* Au3Nb on amorphous HfO2: r2SCAN with HSE06 band edges (remark: a learned potential made the glass; doubtful) hole barrier height 3.27 eV
* Pt<sub>3</sub>Mg on a-HfSiO<sub>4</sub>: r2SCAN with HSE06 band edges (remark: a learned potential made the glass; doubtful) hole barrier height 4.34 eV